crystal; symmetry; case; theory; remark; result
the aqueous cleavage of the Ge-O bond of GeF3-OSi(OH)3 (a cluster model of a silicate of Ge) by HCl; -; 3 further explicit waters, etchant at 1 mol/L, its parts already together, associative path; ωB97M-V/C-PCM//B3LYP-D4; this method missed its lab check; "Gibbs free energy of activation ΔG‡ at 25 °C for the greatest climb from the reactants or any previously reached minimum 33.1 kJ/mol; log₁₀(k_TST/s⁻¹) per bond (25 °C, [preassociated etchant] = 1 M) 7.0"
bare Ge(100) in the p(2×2) buckled-dimer reconstruction; -; Pt atom (bonded to 4 C, and to 2 Ge of the surface) of intact adsorbed Pt(MeCp)Me3, adsorbate coverage of 0.78 per nm²; r2SCAN on r2SCAN+rVV10 geometries; "partly dissociated, with a bond stretched by over 18%; at best metastable, as a reacted form is lower"; "initial-state Bader charge of Pt (no core hole) 0.23 e; q_Bader(Pt) with the core hole (hole charge included) 0.18 e; ΔN_Bader of the adsorbate (core-hole state minus ground state, overestimates charge transfer) 0.52"
anatase TiO2(001) after O-to-F exchange of 5.5 O atoms/nm² (2 F per O removed), starting from the clean surface; -; removal of one surface atom as TiF4(g), simulation cell with a 1.28 nm² cross-section parallel to the surface; RPBE//r2SCAN+rVV10; "not checked against measurements; an upper bound; the starting surface has a lower form"; removal energy at the easiest site found, with any ligands taken from the surface 0.88 eV
clean amorphous Al2O3 surface; -; "surface O atom (bonded to 2 Al, and to Si of the adsorbate; 0.2 Å above the adsorbate-free surface's top heavy atom) beside reacted SiMe3(NMe2) (split into C4H12NSi (on Al and O) and CH3 (on Al)), adsorbate coverage of 0.90 per nm²"; r2SCAN ΔSCF on r2SCAN+rVV10 geometries; "its lab check passed, but had no case like this; one small patch, and a learned potential made the glass; other products may be lower"; "O 1s BE (vs. E_vac of the adsorbate-free surface, one-point calibration to experiment) 537.60 eV; binding energy offset of the oxygen 1s photoemission peak from the substrate's own peak 0.73 eV; initial-state contribution to the substrate-referenced oxygen 1s binding-energy shift 0.67 eV; relaxation contribution to the O 1s chemical shift with respect to the substrate peak 0.06 eV"
amorphous In-Ga-Zn oxide (In:Ga:Zn = 2:1:3); -; "Zn atom (with a share of the trapped electrons; neighbours O at 1.95 and 2.01 Å; nearest metal Zn at 2.43 Å; 1.57 Å from the defect) at an O vacancy (charge 0; the missing O was bonded to 1 In, 1 Ga and 2 Zn; nearest metals Zn at 1.6 Å, Zn at 1.6 Å, In at 2.0 Å, Ga at 2.3 Å and Zn at 3.3 Å)"; LAK ΔSCF on r2SCAN geometries; "not checked against measurements; a learned potential made the glass"; core-electron binding energy shift ΔCEBE of Zn 2p from the Zn mean in the defect-free film 0.07 eV
Si-I; -; Al_Si–N_Si pair, total spin moment of 0 μB in the 0 charge state and 1 μB in the -1 charge state; HSE06 hybrid DFT; -; "mass-weighted structural difference ΔQ = (Σ mi ΔR_i²)^½ between charge states 0 and -1 4.55 amu^½ Å; largest single-atom relaxation between charge states 0 and -1 0.58 angstrom"
AlN; P63mc; Cr on Al's site at the threading edge (a-type) dislocation, Burgers vector 1/3⟨11-20⟩, line along [0001], glide plane (1-100), core structure: 4 ring, one defect per 10.0 Å of line; dielectric-dependent r2SCAN hybrid on r2SCAN geometries; "the same calculation in r2SCAN missed its lab check in Si; the clean core has a lower form, which was corrected for"; defect–dislocation binding energy for q = 0, positive for attraction 2.15 eV
otherwise H-covered Si(001)-2×1; -; "reaction GeCl3* + H* → GeCl2* + HCl(g) (elimination from an adsorbed fragment; the group's Cl leaves with the other site's H) at neighbouring atoms of two dimers in one row (Ge-GeCl3 and Ge-H), 2.36 nm² cell"; r2SCAN+rVV10; "its k-points omit Γ, so the gap may be too wide; the path's product lies well above the lowest"; calculated E_gap (thin slab, incl. surface states, after reaction, any gas product removed) 0.63 eV